Simulation summary

In$_3$BrCl$_5$ in Cmmm, No. 65 by r2SCAN+rVV10 → number of electrons in occupied 5s states per In atom 1.4, centre of gravity of the occupied In 5s states with respect to the top of the valence band -3.45 eV, number of electrons in occupied 5p states per In atom 1.1, number of electrons in occupied 4p states per Br atom 5.3, centre of gravity of the occupied Br 4p states with respect to the top of the valence band -2.56 eV, number of electrons in occupied 3p states per Cl atom 5.4
RbAgThS$_3$ in Cmcm, No. 63 by r2SCAN+rVV10 → number of electrons in occupied 4p states per Rb atom 6.0, centre of gravity of the occupied Rb 4p states with respect to the top of the valence band -10.05 eV, number of electrons in occupied 4d states per Ag atom 9.8, centre of gravity of the occupied Ag 4d states with respect to the top of the valence band -3.36 eV, number of electrons in occupied 6d states per Th atom 2.3, number of electrons in occupied 5f states per Th atom 0.7
Sm$_2$InGe$_2$ in P4/mbm, No. 127 by DFT (r2SCAN) → number of electrons in occupied 5d states per Sm atom 2.2, DOS-weighted average of E − E$_F$ over occupied Sm 5d states -2.43 eV, number of electrons in occupied 5s states per In atom 1.2, DOS-weighted average of E − E$_F$ over occupied In 5s states -5.61 eV, number of electrons in occupied 5p states per In atom 1.9, DOS-weighted average of E − E$_F$ over occupied In 5p states -3.04 eV
YZrRuIr in F$\bar{4}$3m, No. 216 by DFT (r2SCAN) → number of electrons in occupied 4d states per Y atom 2.2, DOS-weighted average of E − E$_F$ over occupied Y 4d states -3.07 eV, number of electrons in occupied 4d states per Zr atom 2.8, DOS-weighted average of E − E$_F$ over occupied Zr 4d states -2.96 eV, number of electrons in occupied 4d states per Ru atom 7.4, DOS-weighted average of E − E$_F$ over occupied Ru 4d states -2.39 eV
InAs$_3$O$_9$ in Cc, No. 9 by DFT (r2SCAN) → number of electrons in occupied 4p states per As atom 1.2, centre of gravity of the occupied As 4p states with respect to the top of the valence band -4.74 eV, number of electrons in occupied 2p states per O atom 4.9, centre of gravity of the occupied O 2p states with respect to the top of the valence band -2.23 eV
NiRh$_5$Ir$_6$ in Immm, No. 71 by DFT (r2SCAN) → number of electrons in occupied 3d states per Ni atom 8.7, DOS-weighted average of E − E$_F$ over occupied Ni 3d states -2.19 eV, number of electrons in occupied 4d states per Rh atom 8.1, DOS-weighted average of E − E$_F$ over occupied Rh 4d states -3.44 eV, number of electrons in occupied 5d states per Ir atom 7.8, DOS-weighted average of E − E$_F$ over occupied Ir 5d states -3.65 eV
BaLaAu in I4mm, No. 107 by DFT (r2SCAN) → number of electrons in occupied 5p states per Ba atom 5.9, DOS-weighted average of E − E$_F$ over occupied Ba 5p states -14.36 eV, number of electrons in occupied 5d states per La atom 2.4, DOS-weighted average of E − E$_F$ over occupied La 5d states -1.63 eV, number of electrons in occupied 4f states per La atom 0.1, DOS-weighted average of E − E$_F$ over occupied La 4f states -2.08 eV
CdZnTe2 in Cm by r2SCAN+rVV10 → number of electrons in occupied 4d states per Cd atom 10, centre of gravity of the occupied Cd 4d states with respect to the top of the valence band -8.44 eV, number of electrons in occupied 3d states per Zn atom 10, centre of gravity of the occupied Zn 3d states with respect to the top of the valence band -6.89 eV, number of electrons in occupied 5s states per Te atom 1.9, centre of gravity of the occupied Te 5s states with respect to the top of the valence band -11.04 eV
LiMoCl$_6$ in P1, No. 1 by r2SCAN+U+rVV10 → number of electrons in occupied 4d states per Mo atom 4.4, number of electrons in occupied 3p states per Cl atom 5.3, centre of gravity of the occupied Cl 3p states with respect to the top of the valence band -2.25 eV
ScPd$_6$Zn$_5$ in Cmmm, No. 65 by DFT (r2SCAN) → number of electrons in occupied 3d states per Sc atom 1.9, DOS-weighted average of E − E$_F$ over occupied Sc 3d states -3.03 eV, number of electrons in occupied 4d states per Pd atom 9.5, DOS-weighted average of E − E$_F$ over occupied Pd 4d states -3.48 eV, number of electrons in occupied 3d states per Zn atom 10, DOS-weighted average of E − E$_F$ over occupied Zn 3d states -7.53 eV
Lu$_2$FeC$_4$ in Ibam, No. 72 by DFT (r2SCAN) → number of electrons in occupied 5d states per Lu atom 2.0, DOS-weighted average of E − E$_F$ over occupied Lu 5d states -4.30 eV, number of electrons in occupied 4f states per Lu atom 14, DOS-weighted average of E − E$_F$ over occupied Lu 4f states -4.65 eV, number of electrons in occupied 3d states per Fe atom 6.8, DOS-weighted average of E − E$_F$ over occupied Fe 3d states -2.27 eV
KN2SO2F5 in P21/m by r2SCAN+rVV10 → number of electrons in occupied 2p states per O atom 4.5, centre of gravity of the occupied O 2p states with respect to the top of the valence band -2.54 eV, number of electrons in occupied 2p states per F atom 5.3, centre of gravity of the occupied F 2p states with respect to the top of the valence band -5.18 eV
Mg$_8$Rh$_2$Ir in C2/m, No. 12 by DFT (r2SCAN) → number of electrons in occupied 4d states per Rh atom 9.0, DOS-weighted average of E − E$_F$ over occupied Rh 4d states -2.10 eV, number of electrons in occupied 5d states per Ir atom 8.7, DOS-weighted average of E − E$_F$ over occupied Ir 5d states -2.16 eV
Mg$_6$VO$_8$ in Fm$\bar{3}$m, No. 225 by r2SCAN+U → number of electrons in occupied 3d states per V atom 2.9, centre of gravity of the occupied V 3d states with respect to the top of the valence band -3.89 eV, number of electrons in occupied 2p states per O atom 5.4, centre of gravity of the occupied O 2p states with respect to the top of the valence band -3.75 eV
BaYb$_2$CoO$_5$ in Pnma, No. 62 by r2SCAN+U → number of electrons in occupied 3d states per Co atom 7.2, centre of gravity of the occupied Co 3d states with respect to the top of the valence band -3.25 eV, number of electrons in occupied 2p states per O atom 5.1, centre of gravity of the occupied O 2p states with respect to the top of the valence band -2.88 eV
Na$_2$FeCl$_4$ in Pbam, No. 55 by r2SCAN+U → number of electrons in occupied 3d states per Fe atom 6.2, centre of gravity of the occupied Fe 3d states with respect to the top of the valence band -3.34 eV, number of electrons in occupied 3p states per Cl atom 5.7, centre of gravity of the occupied Cl 3p states with respect to the top of the valence band -2.41 eV
SrCeF$_6$ in Fm$\bar{3}$m, No. 225 by DFT (r2SCAN) → number of electrons in occupied 5d states per Ce atom 1.1, centre of gravity of the occupied Ce 5d states with respect to the top of the valence band -1.42 eV, number of electrons in occupied 4f states per Ce atom 0.8, centre of gravity of the occupied Ce 4f states with respect to the top of the valence band -0.64 eV, number of electrons in occupied 2p states per F atom 5.5, centre of gravity of the occupied F 2p states with respect to the top of the valence band -0.68 eV
C$_{16}$H$_{14}$MnN$_3$O$_4$ in P$\bar{1}$, No. 2 by r2SCAN+rVV10 → number of electrons in occupied 2p states per C atom 2.6, centre of gravity of the occupied C 2p states with respect to the top of the valence band -5.46 eV, number of electrons in occupied 2p states per O atom 4.5, centre of gravity of the occupied O 2p states with respect to the top of the valence band -5.82 eV
LaZnGa2Al in I-4m2 by DFT (r2SCAN) → number of electrons in occupied 5d states per La atom 2.3, DOS-weighted average of E − E$_F$ over occupied La 5d states -2.71 eV, number of electrons in occupied 4f states per La atom 0.2, DOS-weighted average of E − E$_F$ over occupied La 4f states -1.72 eV, number of electrons in occupied 3d states per Zn atom 9.9, DOS-weighted average of E − E$_F$ over occupied Zn 3d states -7.92 eV
P2Se7 in P21/c by r2SCAN+rVV10 → number of electrons in occupied 3p states per P atom 3.0, number of electrons in occupied 4p states per Se atom 4.2, centre of gravity of the occupied Se 4p states with respect to the top of the valence band -2.72 eV
Au4Ga4Sn3 in Immm by DFT (r2SCAN) → number of electrons in occupied 5s states per Sn atom 1.7, DOS-weighted average of E − E$_F$ over occupied Sn 5s states -6.47 eV, number of electrons in occupied 5p states per Sn atom 2.3, DOS-weighted average of E − E$_F$ over occupied Sn 5p states -3.64 eV
W$_2$MoMn$_5$B$_2$ in P4/mbm, No. 127 by DFT (r2SCAN) → number of electrons in occupied 5d states per W atom 4.9, DOS-weighted average of E − E$_F$ over occupied W 5d states -2.93 eV, number of electrons in occupied 4d states per Mo atom 5.3, DOS-weighted average of E − E$_F$ over occupied Mo 4d states -3.13 eV, number of electrons in occupied 3d states per Mn atom 5.8, DOS-weighted average of E − E$_F$ over occupied Mn 3d states -2.51 eV
Sc2RuBi in P4/mmm by DFT (r2SCAN) → number of electrons in occupied 3d states per Sc atom 1.8, DOS-weighted average of E − E$_F$ over occupied Sc 3d states -2.24 eV, number of electrons in occupied 4d states per Ru atom 7.5, DOS-weighted average of E − E$_F$ over occupied Ru 4d states -2.32 eV, number of electrons in occupied 6s states per Bi atom 1.8, DOS-weighted average of E − E$_F$ over occupied Bi 6s states -11.43 eV
KCu3O2(AsO4)2 in C2/m by DFT (r2SCAN) → number of electrons in occupied 4p states per As atom 1.2, centre of gravity of the occupied As 4p states with respect to the top of the valence band -5.24 eV, number of electrons in occupied 2p states per O atom 4.9, centre of gravity of the occupied O 2p states with respect to the top of the valence band -3.40 eV
La6RuPd2 in P21/c by DFT (r2SCAN) → number of electrons in occupied 5d states per La atom 2.1, DOS-weighted average of E − E$_F$ over occupied La 5d states -1.56 eV, number of electrons in occupied 4f states per La atom 0.1, DOS-weighted average of E − E$_F$ over occupied La 4f states -1.82 eV, number of electrons in occupied 4d states per Ru atom 7.4, DOS-weighted average of E − E$_F$ over occupied Ru 4d states -2.34 eV
Ra2LaRuO6 in Fm-3m by DFT (r2SCAN) → number of electrons in occupied 2p states per O atom 5.0, centre of gravity of the occupied O 2p states with respect to the top of the valence band -2.33 eV
Sr$_2$CuHfSe$_5$ in Cmc2$_1$, No. 36 by r2SCAN+rVV10 → number of electrons in occupied 3d states per Cu atom 9.6, DOS-weighted average of E − E$_F$ over occupied Cu 3d states -2.42 eV, number of electrons in occupied 5d states per Hf atom 2.6, number of electrons in occupied 4p states per Se atom 4.9, DOS-weighted average of E − E$_F$ over occupied Se 4p states -2.43 eV
C$_{12}$H$_{13}$Fe$_2$NO$_6$S$_2$ in P$\bar{1}$, No. 2 by r2SCAN+rVV10 → number of electrons in occupied 2p states per C atom 2.6, centre of gravity of the occupied C 2p states with respect to the top of the valence band -5.37 eV, number of electrons in occupied 2p states per O atom 4.4, centre of gravity of the occupied O 2p states with respect to the top of the valence band -6.43 eV, number of electrons in occupied 3p states per S atom 4.2, centre of gravity of the occupied S 3p states with respect to the top of the valence band -2.95 eV
PtTeS in P3m1, No. 156 by r2SCAN+rVV10 → number of electrons in occupied 3p states per S atom 4.6, DOS-weighted average of E − E$_F$ over occupied S 3p states -4.12 eV
C$_8$H$_{20}$N$_2$O$_9$ in C2/c, No. 15 by r2SCAN+rVV10 → number of electrons in occupied 2p states per N atom 4.0, centre of gravity of the occupied N 2p states with respect to the top of the valence band -6.69 eV
C$_{11}$H$_{13}$N$_3$O$_9$Zn in P$\bar{1}$, No. 2 by r2SCAN+rVV10 → number of electrons in occupied 2p states per N atom 3.6, centre of gravity of the occupied N 2p states with respect to the top of the valence band -4.71 eV, number of electrons in occupied 1s states per H atom 0.5, centre of gravity of the occupied H 1s states with respect to the top of the valence band -6.47 eV, number of electrons in occupied 3d states per Zn atom 9.9, centre of gravity of the occupied Zn 3d states with respect to the top of the valence band -3.88 eV
SrLa2HfO6 in R3 by DFT (r2SCAN) → number of electrons in occupied 5d states per La atom 1.2, centre of gravity of the occupied La 5d states with respect to the top of the valence band -1.97 eV, number of electrons in occupied 4f states per La atom 0.2, centre of gravity of the occupied La 4f states with respect to the top of the valence band -1.06 eV, number of electrons in occupied 5d states per Hf atom 1.7, centre of gravity of the occupied Hf 5d states with respect to the top of the valence band -2.36 eV